Calculated properties

At the PET-OMat-S (machine-learned potential) level, Na4Se3S [P3m1] shows a compression modulus of 23 GPa. According to r2SCAN, Al3GaO4 [P1] has a longest center-to-vertex distance in the Ga coordination polyhedron of 1.944 angstrom. At the HSE06 level, Ta5W [Cmmm] shows a calculated band gap of 0.00 eV. At the mTASK level, Ba4SnSiTe8 [Pm] shows a calculated band gap of 1.66 eV.